According to r2SCAN+rVV10, one He atom in densified SiO2 glass (site of lowest insertion energy in one supercell, nearest atom of the unperturbed glass 2.64 Å from its center, tightest contact He–O 2.68 Å, thermal motion neglected) (remark: the glass is a bond-switching model) has a maximum guest harmonic frequency in the frozen-host approximation of 250 1/cm, a rigid-host harmonic frequency ω of guest mode 2 (in descending order of frequency) of 170 1/cm and a harmonic vibrational frequency of the guest's 3rd highest mode with the glass atoms frozen of 140 1/cm.